r2SCAN predicts that Cd2Mn5Te7 (R3m, No. 160) (remark: not the ground state) has a formation energy from the elements of -0.56 eV atom⁻¹.